DFT results

At the r2SCAN+rVV10 level, Ba$_{5}$GeBr$_{5}$ (C2/m, no. 12) shows an average Bader volume of Ba of 30.7 Å³, an average Bader volume of Ge of 51.8 Å³ and an average Bader volume of Br of 44.1 Å³.
At the r2SCAN+rVV10 level, C$_{4}$H$_{5}$N (Pnma, no. 62) shows an n-type DOS effective mass of 1.6 m_e, an effective density of states at the conduction band edge at room temperature of 5e+19 per cm³, an energy distance from the lowest conduction band to the next of 0.28 eV, a m$_{h}$ of 3.8 m_e, an effective hole mass for density of states calculations of 6.8 m_e and a 300 K effective density of valence-band states N$_{V}$ of 4.5e+20 per cm³.
According to r2SCAN shifted to the HSE06 gap, rock salt lithium chloride (Fm$\bar{3}$m, no. 225) has a long-wavelength limit of the optical refractive index n$_{∞}$ of 1.71, an optical dielectric constant of 2.93, a refractive index n (λ = 589 nm) of 1.73, a constringence of 52, an optical absorption edge at 1 μm⁻¹ (direct transitions only) of 7.79 eV and a calculated absorption onset energy minus bandgap of 0.01 eV. In the lab, it shows a refractive index of 1.662 (NaCl type, at 589 nm, 291 K) and an electronic permittivity of 2.7 (rocksalt, long-wavelength electronic).
According to r2SCAN+rVV10, C15H18O3 (C2) has an enthalpy of formation of -0.19 eV atom⁻¹.
At the r²SCAN level, Sc$_{3}$Ni$_{6}$Zn$_{2}$ (Im$\bar{3}$m, no. 229) shows a ⟨q$_{Bader}$⟩(Sc) of 1.38 e, a ⟨q$_{Bader}$⟩(Ni) of -0.58 e and a ⟨q$_{Bader}$⟩(Zn) of -0.35 e.
According to r²SCAN, NiRh6Zn (C2/m) has a ⟨q$_{Bader}$⟩(Ni) of 0.26 e, a ⟨q$_{Bader}$⟩(Rh) of -0.13 e and a ⟨q$_{Bader}$⟩(Zn) of 0.50 e.
At the r2SCAN+rVV10 shifted to the HSE06 gap level, SrCeAs$_{2}$ (P6$_{3}$/mmc, no. 194) shows a long-wavelength limit of the optical refractive index n$_{∞}$ of 3.54, an optical dielectric constant of 12.6, a refractive index n (λ = 589 nm) of 4.03, a static electronic birefringence of 0.157, an optical birefringence at 589 nm of 0.723 and an optical absorption edge at 1 μm⁻¹ (direct transitions only) of 1.40 eV.
According to r2SCAN+rVV10, C$_{19}$H$_{17}$NaO$_{19}$Zn$_{3}$ (P1, no. 1) has an n-type DOS effective mass of 13 m_e, an effective density of states at the conduction band edge at room temperature of 1.2e+21 per cm³, an energy distance from the lowest conduction band to the next of 0.06 eV, a m$_{h}$ of 16 m_e, an effective hole mass for density of states calculations of 11 m_e and a 300 K effective density of valence-band states N$_{V}$ of 9e+20 per cm³.